According to r2SCAN+rVV10, NH4HPO3F (space group No. 2) has an effective hole mass 3° away from the [01−1] direction of 6.0 m_e and an effective hole mass 8° away from the [111] direction of 49 m_e.

At the DFT-r2SCAN level, ThCrN2 (space group No. 123) shows an absolute local spin moment on Cr including SOC of 2.09 Bohr magnetons.